## Ti3SiO8 (No. 10), neutral titanium vacancy (site 1 of 2), calculated in a cell of 48 atoms
LC-ωPBE results
net spin moment of the cell: 4 μB
largest spin moment on one atom: 0.799 μB

## 4H-ZnS, niobium incorporated on the zinc sublattice (site 2 of 2), 1/16 substitution
r2SCAN results
net spin moment of the cell: 2.938 μB
largest spin moment on one atom: 1.657 μB

## Ba3SiO5 (No. 140), sodium incorporated on the barium sublattice (10-fold site), 1/12 substitution
HSEsol results
net spin moment of the cell: 1 μB

## Pb3TeO4I2 (C2), neutral I-on-Pb antisite (site 2 of 3), 30-atom cell
LDA results
remark: doubtful: the moment doesn't fit the electron count, so bands are partly filled on this k-mesh
net spin moment of the cell: 0.664 μB
largest spin moment on one atom: 0.147 μB

## MoSTe (No. 187), bromine incorporated on the tellurium sublattice, 1/8 substitution
rVV10 results
remark: doubtful
net spin moment of the cell: 0.443 μB
largest spin moment on one atom: 0.086 μB

## Sr2AuBiO6 (No. 12), neutral bismuth interstitial, calculated in a cell of 50 atoms
PBEsol results
net spin moment of the cell: 1 μB
largest spin moment on one atom: 0.140 μB

## B2 PdCu (Pm-3m), Mo substituting for Pd, 1 in 16
LDA results
remark: doubtful
net spin moment of the cell: 0.001 μB
largest spin moment on one atom: 0.001 μB

## CaAl2O4 (No. 11), vanadium incorporated on the calcium sublattice, 1/4 substitution
r2SCAN results
net spin moment of the cell: 3 μB
largest spin moment on one atom: 2.451 μB

## In5Al2As7 (No. 1), neutral antisite indium on the arsenic sublattice (site 6 of 7), calculated in a cell of 28 atoms
HLE16 results
remark: doubtful: the moment doesn't fit the electron count, so bands are partly filled on this k-mesh
net spin moment of the cell: 0.709 μB
largest spin moment on one atom: 0.146 μB

## Cs2MgFeC6N6 (No. 225), aluminum incorporated on the carbon sublattice, 1/12 substitution
MS-B86bl results
net spin moment of the cell: 1 μB
largest spin moment on one atom: 0.540 μB

## β-KP2SbSe6 (No. 4), neutral antisite selenium on the antimony sublattice, calculated in a cell of 40 atoms
PBEsol+D3(BJ) results
net spin moment of the cell: 1 μB
largest spin moment on one atom: 0.173 μB

## Ra2IrNiO6 (Fm-3m), neutral O vacancy, 30-atom cell
r2SCAN+rVV10 results
net spin moment of the cell: 13 μB
largest spin moment on one atom: 1.746 μB

## K2LiSb (No. 63), neutral potassium vacancy, calculated in a cell of 32 atoms
optPBE-vdW results
remark: doubtful: the moment doesn't fit the electron count, so bands are partly filled on this k-mesh
net spin moment of the cell: 0.748 μB
largest spin moment on one atom: 0.090 μB

## NaBiTi2O6 (P4mm), Sn substituting for Bi, 1 in 4
HLE17 results
net spin moment of the cell: 1 μB
largest spin moment on one atom: 0.383 μB

## CaMnGe2O7 (No. 5), lead incorporated on the germanium sublattice, 1/6 substitution
LDA results
net spin moment of the cell: 9 μB
largest spin moment on one atom: 2.614 μB

## Li5CrCl8 (Cmmm), neutral Cr-on-Li antisite (site 2 of 2), 28-atom cell
MS1 results
net spin moment of the cell: 11 μB
largest spin moment on one atom: 3.726 μB

## AgNi2AsO6 (No. 146), neutral arsenic interstitial, calculated in a cell of 40 atoms
PBEsol results
remark: doubtful: the cell isn't fully relaxed
net spin moment of the cell: 6.78 μB
largest spin moment on one atom: 1.414 μB

## CaZn2TeO6 (No. 146), copper incorporated on the zinc sublattice (site 1 of 2), 1/8 substitution
r2SCAN+rVV10 results
net spin moment of the cell: 1 μB
largest spin moment on one atom: 0.685 μB

## TaNbO5 (No. 5), nitrogen incorporated on the oxygen sublattice (site 1 of 6), 1/30 substitution
r2SCAN+D3(BJ)-ATM results
net spin moment of the cell: 1 μB
largest spin moment on one atom: 0.694 μB

## MgMn2Cl6 (No. 12), neutral copper interstitial, calculated in a cell of 36 atoms
r2SCAN+rVV10 results
remark: not the ground state
net spin moment of the cell: 39 μB
largest spin moment on one atom: 4.531 μB

## zinc blende CdS (No. 216), iron incorporated on the cadmium sublattice, 1/16 substitution
PBEsol results
net spin moment of the cell: 4.075 μB
largest spin moment on one atom: 3.249 μB

## HfSn3S3Se5 (No. 156), chlorine incorporated on the sulfur sublattice (site 3 of 3), 1/9 substitution
rVV10 results
remark: doubtful
net spin moment of the cell: 0.161 μB
largest spin moment on one atom: 0.016 μB

## SrAgVO4 (No. 11), titanium incorporated on the vanadium sublattice, 1/4 substitution
PBEsol results
net spin moment of the cell: 1 μB
largest spin moment on one atom: 0.229 μB

## Rh9Co2Zn (No. 123), neutral oxygen interstitial, calculated in a cell of 48 atoms
HSE06 results
remark: doubtful: the cells may be in different spin or electronic states, so their differences needn't come from the stated change
net spin moment of the cell: 26.33 μB